{"compound": "tetragonal Nb4N3", "space_group": "I4/mmm", "system": "migration of the fluorine interstitial, minimum-energy state with F replacing and expelling an N atom, fastest crystallographic direction, almost isotropic", "method": "r²SCAN + harmonic transition-state theory", "remark": "not checked against measurements; the lowest interstitial has a host atom off its site, which may take a high barrier to reach; most of the impurity would be trapped at vacancies, so a measured diffusivity would be lower", "log10 of the diffusion coefficient in m²/s at 100 °C": -49.1, "log10 of the diffusion coefficient in m²/s at 400 °C": -30.0, "log10 of the diffusion coefficient in m²/s at 800 °C": -21.1, "activation energy for diffusion from the Arrhenius slope at 400 °C [eV]": 3.17, "common logarithm of the diffusion frequency factor D₀ in m²/s at 400 °C": -6.2}
{"compound": "monoclinic Hf0.5Zr0.5O2, space group P21/c, with Al on 9.38% and V on 9.38% of cation sites", "system": "zero stress, one Hf13Zr13Al3V3O64 special quasirandom structure (SQS)", "method": "DFT (r2SCAN)", "remark": "not checked against measurements", "shortest pseudocubic lattice parameter [angstrom]": 5.073, "intermediate pseudocubic lattice constant [angstrom]": 5.089, "long-axis lattice parameter of the pseudocubic cell [angstrom]": 5.359}